Simulation summary

crystal; space group; system; theory; remark; result
CoPt3Ge4; Pm; +1.6% biaxial strain in the (010) plane, other dimensions held; DFT (PBE); -; "mean nearest-neighbour (NN) spacing 2.470 Å; shortest Pt–X distance (X in the first shell) 2.438 Å; first-shell Pt bond distance (max.) 3.065 Å"
monoclinic HfSe2Te2Zr; P2/m, #10; uniaxially strained by +2.4% along [001], zero transverse strain; r²SCAN+D3(BJ); -; "mean nearest-neighbour (NN) spacing 2.755 Å; shortest Te–X distance (X in the first shell) 2.879 Å; first-shell Te bond distance (max.) 2.920 Å"
monoclinic C4Cr4TiV; C2/m, #12; keeping the Cr4HfVC4 lattice; DFT (PBE); -; "mean nearest-neighbour (NN) spacing 2.000 Å; average Ti-site bond length (6 nearest neighbors) 2.166 Å"
tetragonal FeMn3Ni12; P4/mmm, #123; (001) biaxial strain, ε∥ = +4.5%, ε⊥ = 0; DFT (LDA); -; "mean nearest-neighbour (NN) spacing 2.492 Å; shortest Mn–X distance (X in the first shell) 2.496 Å; first-shell Mn bond distance (max.) 2.552 Å"
Ga4P2AsSb; Cm; +2.25% shear strain between [100] and [010]; DFT (PBE); -; "mean nearest-neighbour (NN) spacing 2.433 Å; shortest As–X distance (X in the first shell) 2.440 Å; first-shell As bond distance (max.) 2.512 Å"
monoclinic Ge3N8Si3; C2, #5; uniaxially strained by +3.6% along [100], zero transverse strain; DFT (PBE); -; "mean nearest-neighbour (NN) spacing 1.789 Å; shortest Ge–X distance (X in the first shell) 1.860 Å; first-shell Ge bond distance (max.) 1.902 Å"
rhombohedral Al3O6V; R3, #146; (0001) biaxial strain, ε∥ = -3%, ε⊥ = 0; DFT (PBE); -; "mean nearest-neighbour (NN) spacing 1.850 Å; shortest Al–X distance (X in the first shell) 1.826 Å; first-shell Al bond distance (max.) 1.978 Å"
rhombohedral zinc metastannate (ZnSnO3); R32, #155; keeping the CdSnO3 lattice; DFT (PBE); -; "mean nearest-neighbour (NN) spacing 2.114 Å; average Zn-site bond length (6 nearest neighbors) 2.333 Å"
Se3TeZr2; -; two-dimensional (2D) nanosheet; DFT (PBE); -; "mean nearest-neighbour (NN) spacing 2.723 Å; geometric thickness (center to center of the outermost atoms) 3.604 Å; unit cell dimension a 3.755 Å; b-axis length 6.509 Å; average Zr-site bond length (6 nearest neighbors) 2.779 Å"
fluorite-type stannic oxide; -; keeping the ZrO2 lattice; DFT (r2SCAN); -; "mean nearest-neighbour (NN) spacing 2.205 Å; average Sn-site bond length (8 nearest neighbors) 2.205 Å"
CrBr2; P-1; +1% biaxial strain in the (001) plane, other dimensions held; PBE+D3(BJ); -; "mean nearest-neighbour (NN) spacing 2.523 Å; shortest Cr–X distance (X in the first shell) 2.523 Å; first-shell Cr bond distance (max.) 2.533 Å"
tetragonal MoO6W; P4mm, #99; uniaxially strained by -1.2% along [110]; DFT (PBE); doubtful: the cells may differ in a second way, such as a distortion that only some of them made, so their differences needn't come from the stated change; "mean nearest-neighbour (NN) spacing 1.811 Å; first-shell O bond distance (max.) 1.921 Å"